Simulation summary

| Formula | Space group | Case | Functional | Remark | Surface energy per unit area [J m-2] |
|---|---|---|---|---|---|
| CSi3 | R3m | (11-20) surface, 6.6 Å film | DFT (PBE) | doubtful: it includes the strain energy of another functional's geometry | 0.91 |
| AlInN2 | R-3m | (11-20) surface, 4.6 Å film | MACE-MPA-0 (machine-learned potential) | - | 1.66 |